{"formula": "MoHfSi", "sg": "Pnma", "xc": "DFT-r2SCAN", "average linear TEC at T = 1000 K [ppm/K]": 6.9, "average linear TEC at T = 1300 K [ppm/K]": 7.0}
{"formula": "Li2KAs", "sg": "Pmmn", "case": "CB electrons", "xc": "r²SCAN + spin-orbit coupling", "highest power factor normalised by the relaxation time at 300 K [×10¹⁰ W/(m K² s)]": 2.2, "highest power factor normalised by the relaxation time at 600 K [×10¹⁰ W/(m K² s)]": 6.0, "highest power factor normalised by the relaxation time at 900 K [×10¹⁰ W/(m K² s)]": 11}
{"formula": "MnGdCsSe3", "sg": "Cmcm", "case": "600 K", "xc": "r²SCAN+rVV10", "frequency at which the normalised accumulated lattice thermal conductivity reaches 50% [cm⁻¹]": 40, "frequency at which the normalised accumulated lattice thermal conductivity reaches 90% [cm⁻¹]": 128}
{"formula": "In2Ba3As4", "sg": "C2/m", "xc": "r²SCAN+rVV10", "average self-force constant of Ba [N/m]": 60, "average self-force constant of In [N/m]": 103, "average self-force constant of As [N/m]": 85}
{"formula": "SnGa4O8", "sg": "C2/m", "xc": "DFT-HSE06", "ε∞": 3.48, "refractive index": 1.86, "optical anisotropy Δn": 0.080, "reflectance R (hν < Eg)": 0.091, "αel [Å³ per formula unit]": 16.2}
{"formula": "Al3Zn", "sg": "R-3m", "xc": "DFT-r2SCAN", "temperature coefficient of resistance (TCR) at 300 K [% per K]": 0.38, "resistivity ρ at T = 77 K [uOhm cm]": 0.47, "8 nm wire resistivity at 300 K along the best of three axes [uOhm cm]": 10, "300 K current-weighted mean free path of conduction electrons [nm]": 18, "transport relaxation time τtr (Drude model, 300 K) [fs]": 11, "electronic thermal conductivity LσT at 300 K (Wiedemann–Franz) [W/mK]": 190}
{"formula": "P (phosphorus)", "sg": "P-3m1", "case": "300 K", "xc": "r²SCAN+rVV10", "frequency at which the normalised accumulated lattice thermal conductivity reaches 50% [cm⁻¹]": 124, "frequency at which the normalised accumulated lattice thermal conductivity reaches 90% [cm⁻¹]": 183}
{"formula": "Zr3FeF15", "sg": "R-3c", "case": "300 K", "xc": "r²SCAN+U", "lattice contribution to the thermal conductivity along a within one grain of size 100 nm [W/mK]": 2.6, "grain-interior phonon thermal conductivity parallel to b at 100 nm grain size [W/mK]": 2.6, "c-axis lattice thermal conductivity of a single 100 nm grain [W/mK]": 3.9}
{"formula": "BaMgSi", "sg": "Pnma", "case": "at 300 K", "xc": "DFT-r2SCAN", "lattice contribution to the thermal conductivity along a within one grain of size 100 nm [W/mK]": 1.6, "grain-interior phonon thermal conductivity parallel to b at 100 nm grain size [W/mK]": 2.1, "c-axis lattice thermal conductivity of a single 100 nm grain [W/mK]": 1.3}
{"formula": "TaScCa2O6", "sg": "P21/m", "xc": "DFT-r2SCAN", "average self-force constant of Ca [N/m]": 121, "average self-force constant of Sc [N/m]": 265, "average self-force constant of Ta [N/m]": 496, "average self-force constant of O [N/m]": 195}
{"formula": "PdPb2Br6", "sg": "P21/c", "xc": "r²SCAN+rVV10 and r²SCAN", "Froehlich coupling parameter of the electron polaron": 5.63, "average ħω_LO [meV]": 13}
{"formula": "TlCuSO5H", "sg": "P21/m", "xc": "r²SCAN+rVV10 and HSE06", "highest infrared-active longitudinal optical mode frequency [cm⁻¹]": 3665}